Computed values

r²SCAN gives AuTe2I (Pmma) (+3% biaxial strain in the (010) plane, other dimensions held) an average nearest-neighbor distance of 2.924 Å, a minimum first-shell coordination distance d_min of Au of 2.725 Å and a longest Au–neighbour distance in the first coordination sphere of 2.725 Å.
PBE gives PtNiSi2 (Pmn21) (+1.6% biaxial strain in the (100) plane, other dimensions held) an average nearest-neighbor distance of 2.387 Å, a minimum first-shell coordination distance d_min of Pt of 2.382 Å and a longest Pt–neighbour distance in the first coordination sphere of 2.881 Å.
rev-vdW-DF2 gives InGa3N3Sb (P3m1) (-1.5% biaxial strain in the (0001) plane, other dimensions held) an average nearest-neighbor distance of 2.072 Å, a minimum first-shell coordination distance d_min of In of 2.238 Å and a longest In–neighbour distance in the first coordination sphere of 2.238 Å.
PBE predicts that HT-clinoenstatite magnesium metasilicate (+2% uniaxial strain along [001], other dimensions held) has an average nearest-neighbor distance of 1.722 Å, a minimum first-shell coordination distance d_min of Si of 1.619 Å and a longest Si–neighbour distance in the first coordination sphere of 1.698 Å.
PBE gives ordered Cd0.5Zn0.5S (R-3m) (on the lattice of CdZnSe2) an average nearest-neighbor distance of 2.744 Å and an average S-site bond length (6 nearest neighbors) of 2.781 Å.
PBE predicts that an isolated sheet of ordered VOCl0.5Br0.5 (+2.4% biaxial strain in its plane) has an average nearest-neighbor distance of 2.140 Å, a distance between the outermost atomic planes of 5.101 Å, a minimum first-shell coordination distance d_min of V of 1.975 Å and a longest V–neighbour distance in the first coordination sphere of 2.393 Å.
PBE predicts that NiO2 (Fd-3m) (-3% biaxial strain in the (001) plane, other dimensions held) has an average nearest-neighbor distance of 1.866 Å, a minimum first-shell coordination distance d_min of O of 1.866 Å and a longest O–neighbour distance in the first coordination sphere of 1.876 Å.
r²SCAN gives LaSc2AlN4 (I-4m2) (on the lattice of InSc2AlN4) an average nearest-neighbor distance of 2.057 Å and an average La-site bond length (6 nearest neighbors) of 2.291 Å.
PBEsol predicts that Tl4As3 (R-3m) (on the lattice of Sn4As3) has an average nearest-neighbor distance of 2.853 Å and a d_avg (Tl site to first-shell neighbours) of 2.865 Å.
PBEsol predicts that an isolated sheet of ordered Hf0.5Ti0.5Se1.5Te0.5 has an average nearest-neighbor distance of 2.604 Å, a distance between the outermost atomic planes of 3.446 Å, a lattice parameter a of 3.616 Å, a cell length b of 6.314 Å and an average Hf-site bond length (6 nearest neighbors) of 2.703 Å.
PBE predicts that TiMo (P4/mmm) (on the lattice of TiAl) has an average nearest-neighbor distance of 2.821 Å and an average Mo-site bond length (12 nearest neighbors) of 2.842 Å.
PBEsol predicts that B4As3Sb (Cm) (-3% biaxial strain in the (001) plane, other dimensions held) has an average nearest-neighbor distance of 2.040 Å, a minimum first-shell coordination distance d_min of B of 2.009 Å and a longest B–neighbour distance in the first coordination sphere of 2.193 Å.
PBE gives Sc2AlN3 (P-3m1) (on the lattice of Sc2GaN3) an average nearest-neighbor distance of 2.204 Å and an average Al-site bond length (6 nearest neighbors) of 2.154 Å.
PBEsol predicts that HgZnAsBr (R3m) (on the lattice of CdZnAsBr) has an average nearest-neighbor distance of 2.495 Å and an average Hg-site bond length (3 nearest neighbors) of 2.537 Å.
PBEsol predicts that cesium lead fluoride (Pm-3m) (on the lattice of CsCaF3) has an average nearest-neighbor distance of 2.432 Å and an average Pb-site bond length (6 nearest neighbors) of 2.246 Å.
PBE+D3(BJ) predicts that Cr2O3S3 (Cmm2) (on the lattice of Mo2O3S3) (remark: doubtful) has an average nearest-neighbor distance of 1.862 Å and a d_avg (Cr site to first-shell neighbours) of 1.913 Å.
PBE gives Cu2TlInSe4 (I-4) (+2.4% uniaxial strain along [001], other dimensions held) an average nearest-neighbor distance of 2.529 Å, a minimum first-shell coordination distance d_min of Cu of 2.464 Å and a longest Cu–neighbour distance in the first coordination sphere of 2.470 Å.
PBE predicts that a sheet of Pt3S3Te2Se (+1% biaxial strain in its plane) has an average nearest-neighbor distance of 2.513 Å, a distance between the outermost atomic planes of 2.618 Å, a minimum first-shell coordination distance d_min of S of 2.476 Å and a longest S–neighbour distance in the first coordination sphere of 2.491 Å.
PBEsol gives Ce2SnO6 (P-3m1) (remark: doubtful) an average nearest-neighbor distance of 2.252 Å, a unit cell dimension c of 9.219 Å and an average Sn-site bond length (8 nearest neighbors) of 2.240 Å.
PBE gives ordered In0.25Ga0.75P0.5Sb0.5 (R3m) (on the lattice of InGa3As2Sb2) an average nearest-neighbor distance of 2.585 Å and an average P-site bond length (4 nearest neighbors) of 2.593 Å.
PBEsol predicts that IrCuAl2 (P63mc) (+2.4% uniaxial strain along [1-100], other dimensions held) has an average nearest-neighbor distance of 2.505 Å, a minimum first-shell coordination distance d_min of Cu of 2.568 Å and a longest Cu–neighbour distance in the first coordination sphere of 2.778 Å.
PBEsol gives B20 NiSi (P213) (+2% uniaxial strain along [001], other dimensions held) an average nearest-neighbor distance of 2.356 Å, a minimum first-shell coordination distance d_min of Si of 2.356 Å and a longest Si–neighbour distance in the first coordination sphere of 2.455 Å.
LDA gives Sn3S2Te (I4/mmm) (on the lattice of Pb3S2Te) an average nearest-neighbor distance of 2.876 Å and an average Sn-site bond length (6 nearest neighbors) of 3.023 Å.
PBE gives Co3PtSi4 (R3) (+2% uniaxial strain along [0001], other dimensions held) an average nearest-neighbor distance of 2.377 Å, a minimum first-shell coordination distance d_min of Pt of 2.440 Å and a longest Pt–neighbour distance in the first coordination sphere of 2.818 Å.
r2SCAN+D3(BJ) gives phosphorus triiodide (R-3) (-1.5% uniaxial strain along [1-100], other dimensions held) an average nearest-neighbor distance of 2.489 Å, a minimum first-shell coordination distance d_min of P of 2.488 Å and a longest P–neighbour distance in the first coordination sphere of 2.491 Å.
r²SCAN gives ZrTi3NbN5 (I4mm) (+2.4% biaxial strain in the (001) plane, other dimensions held) an average nearest-neighbor distance of 2.128 Å, a minimum first-shell coordination distance d_min of Zr of 2.220 Å and a longest Zr–neighbour distance in the first coordination sphere of 2.250 Å.
PBE predicts that zinc-blende cadmium telluride (+2.4% biaxial strain in the (001) plane, other dimensions held) has an average nearest-neighbor distance of 2.912 Å, a minimum first-shell coordination distance d_min of Cd of 2.912 Å and a longest Cd–neighbour distance in the first coordination sphere of 2.912 Å.
PBE+D3(BJ) predicts that CdSnO2 (P4mm) (on the lattice of MgSnO2) has an average nearest-neighbor distance of 2.195 Å and an average Cd-site bond length (4 nearest neighbors) of 2.243 Å.
PBEsol gives GaZn2 (I4/mmm) (on the lattice of GaAl2) an average nearest-neighbor distance of 2.785 Å and an average Zn-site bond length (12 nearest neighbors) of 2.847 Å.
PBE predicts that TiNbO4 (R-3m) (on the lattice of HfNbO4) has an average nearest-neighbor distance of 2.162 Å and an average Ti-site bond length (8 nearest neighbors) of 2.206 Å.
PBE predicts that Pd5Hg (P3m1) (on the lattice of Ag5Hg) has an average nearest-neighbor distance of 2.926 Å and an average Pd-site bond length (12 nearest neighbors) of 2.975 Å.
PBE predicts that a sheet of Al2NCl (+1.5% biaxial strain in its plane) has an average nearest-neighbor distance of 1.960 Å, a distance between the outermost atomic planes of 5.615 Å, a minimum first-shell coordination distance d_min of N of 1.831 Å and a longest N–neighbour distance in the first coordination sphere of 1.850 Å.